* monoclinic K$_{2}$Na$_{2}$H$_{4}$SeS$_{3}$ (space group Cm), +2.25% shear, axes [100] and [010]: LAK average electron effective mass 0.38 m₀
* rhombohedral SnLa$_{2}$TiO$_{6}$ (space group R-3): LDA (remark: doubtful) average electron effective mass 0.89 m₀
* trigonal BeZnSeTe (space group P3m1), (0001) in-plane biaxial strain of +1.5%: RPBE average electron effective mass 0.23 m₀
* In2AlPAs2 (space group I-4m2): PBE average electron effective mass 0.04 m₀
* wurtzite ZnSe, (0001) in-plane biaxial strain of +3%, no out-of-plane cell relaxation: GLLB-SC average electron effective mass 0.11 m₀; vs expt.: unstrained ZnSe (phase not stated): electron mass = 0.16 m_e (4.2 K, photoluminescence)
* cubic CdV$_{2}$O$_{6}$ (space group Fm-3m): r2SCAN (remark: doubtful: the gap is so narrow that the bands may be inverted) average electron effective mass 0.33 m₀
* trigonal W$_{2}$MoS$_{6}$ (space group P3m1): rVV10 average electron effective mass 0.72 m₀
* SiSe2 (space group I-42d), on the lattice of SiS2: revPBE (remark: doubtful) average electron effective mass 0.84 m₀
* monoclinic ordered Ge$_{0.5}$Si$_{2.5}$N$_{4}$ (space group Pm): AM05 average electron effective mass 0.49 m₀
* trigonal BaCa$_{2}$S$_{3}$ (space group P-3m1): AM05 average electron effective mass 0.41 m₀
* trigonal ordered Sn$_{0.2}$Si$_{0.8}$C (space group P3m1): PBE+D3(BJ) average electron effective mass 0.40 m₀
* orthorhombic KBiZr$_{2}$O$_{6}$ (space group Amm2): PBE average electron effective mass 1.00 m₀
* hexagonal ordered In$_{0.5}$Ga$_{0.5}$S (space group P6$_{3}$mc), (0001) in-plane biaxial strain of +3%, no out-of-plane cell relaxation: PBE+D3(BJ) average electron effective mass 0.14 m₀
* orthorhombic Li$_{3}$Ag$_{2}$F$_{5}$ (space group Immm), (001) in-plane biaxial strain of +1.6%, no out-of-plane cell relaxation: r2SCAN average electron effective mass 0.93 m₀
* tetragonal ordered HgBr$_{0.5}$I$_{0.5}$ (space group I4mm): r2SCAN average electron effective mass 0.29 m₀
* trigonal LaScO$_{3}$ (space group P3m1): PBE average electron effective mass 1.06 m₀
* Cs3FBr2 (space group P-6m2): LDA average electron effective mass 0.39 m₀
* CaPbHf2O6 (space group P4mm): PBE average electron effective mass 0.49 m₀
* wurtzite AlN (space group P63mc), +1.6% uniaxial strain along [0001]: r2SCAN average electron effective mass 0.30 m₀
* willemite-II Si3N4 (space group I-43d): PBEsol average electron effective mass 0.61 m₀; vs expt.: Si3N4 (amorphous): electron mass = 0.5 m_e (film, approximate value)
* orthorhombic ordered Ba$_{0.5}$Sr$_{0.5}$Zr$_{0.5}$Ti$_{0.5}$O$_{3}$ (space group Pmm2): vdW-DF-C09 average electron effective mass 0.59 m₀
* orthorhombic SnO (space group Cmce): LDA average electron effective mass 0.29 m₀
* orthorhombic ordered Ta$_{1.5}$Nb$_{0.5}$O$_{5}$ (space group Amm2), +1.5% uniaxial deformation along [100]: PBEsol average electron effective mass 0.81 m₀
* trigonal AsGa$_{4}$AlN$_{6}$ (space group P3m1): r2SCAN (remark: doubtful: the gap is so narrow that the bands may be inverted) average electron effective mass 1.09 m₀
* CuAlTe$_{2}$, 2D form, +3% in-plane uniaxial strain perpendicular to the shortest lattice vector: PW91 average electron effective mass 0.20 m₀
* rhombohedral ordered AlP$_{0.75}$As$_{0.25}$ (space group R3m), +6.75% shear, axes [1-100] and [0001]: BLYP average electron effective mass 0.36 m₀
* trigonal ordered WSe$_{1.75}$Te$_{0.25}$ (space group P3m1), (0001) in-plane biaxial strain of -3%: PBE+D3(BJ) average electron effective mass 0.40 m₀
* rhombohedral ordered Mg$_{0.2}$Zn$_{0.8}$O (space group R3m), (0001) in-plane biaxial strain of +0.5%: PBEsol average electron effective mass 0.17 m₀
* tetragonal Tl$_{2}$CdSnTe$_{4}$ (space group I-42m), +1.5% axial strain along [110] at fixed cross-section: LDA (remark: doubtful) average electron effective mass 0.17 m₀
* Al8P7As (space group Cm), +2% biaxial strain in the (010) plane: PBEsol (remark: doubtful) average electron effective mass 0.19 m₀
* rhombohedral ordered Sc$_{0.4}$Ga$_{0.2}$Al$_{0.4}$N (space group R-3m): LDA average electron effective mass 0.36 m₀
* tetragonal NaCa$_{2}$Nb$_{3}$O$_{10}$ (space group P4/mmm): PBEsol average electron effective mass 0.44 m₀